Simulation summary

HSE06+D3 gives tetrafluoromethane phase II (at 1.5 GPa) a longest distance from C to its first shell of neighbours of 1.325 Å and a change in volume of -11.53 %.

HSE06+D3 gives C6H14N4O6 [P2_1/c, no. 14] (+3% biaxial strain in the (100) plane) a longest distance from C to its first shell of neighbours of 1.339 Å and a strain normal to the (100) plane of -3.661 %.

HSE06+D3 gives C6H2B2Cl2O4 [P-1] (at 4 GPa) a longest distance from C to its first shell of neighbours of 1.388 Å and a change in volume of -19.25 %.

r2SCAN+D3(BJ) gives C10H4Cl4N2O2 [C2/c, no. 15] (at 4.5 GPa) a longest distance from C to its first shell of neighbours of 1.459 Å and a change in volume of -17.43 %.

HSE06+D3 predicts that C6H4BrNO [P2_1, no. 4] (at 2 GPa) has a longest distance from C to its first shell of neighbours of 1.414 Å and a change in volume of -15.18 %.

HSE06+D3 gives C18H12F4 [P-1, no. 2] (-1% uniaxial strain along [010]) a longest distance from C to its first shell of neighbours of 1.449 Å and a mean transverse strain of 0.539 %.

r2SCAN gives Sc4CSeS2 [P-1, no. 2] a longest distance from C to its first shell of neighbours of 2.400 Å.

HSE06+D3 predicts that C6H7FO3 [P1] (at 1 GPa) has a longest distance from C to its first shell of neighbours of 1.089 Å and a change in volume of -5.430 %.

r2SCAN predicts that Ti2CN [C2/m, no. 12] (+1.5% uniaxial strain along [100]) has a longest distance from C to its first shell of neighbours of 2.159 Å and a mean transverse strain of -0.294 %.

HSE06+D3 predicts that C20H18 [C2, no. 5] (+2.4% biaxial strain in the (001) plane) has a longest distance from C to its first shell of neighbours of 1.506 Å and a strain normal to the (001) plane of -3.504 %.

rVV10 gives C23H11F5O2S2 [P-1, no. 2] (at 0.5 GPa) a longest distance from C to its first shell of neighbours of 1.531 Å and a change in volume of -3.048 %.

r2SCAN+D3(BJ) gives C4H5F2NO2 [P2_1/c, no. 14] (at 1.5 GPa) a longest distance from C to its first shell of neighbours of 1.503 Å and a change in volume of -7.446 %.

r2SCAN gives Hf3NbCN2 [Imm2, no. 44] (+0.5% uniaxial strain along [001]) a longest distance from C to its first shell of neighbours of 2.300 Å and a mean transverse strain of -0.113 %.

r2SCAN+D3(BJ) predicts that C3H6N8 [P-1] (+2% biaxial strain in the (001) plane) has a longest distance from C to its first shell of neighbours of 1.389 Å and a strain normal to the (001) plane of -0.997 %.

HSE06+D3 predicts that C4H6N6O3 [C2/c, no. 15] (at 4 GPa) has a longest distance from C to its first shell of neighbours of 1.459 Å and a change in volume of -16.19 %.

HSE06+D3 gives C6H2Cl2O4 [P2_1/c, no. 14] (-1% biaxial strain in the (001) plane) a longest distance from C to its first shell of neighbours of 1.503 Å and a strain normal to the (001) plane of 1.356 %.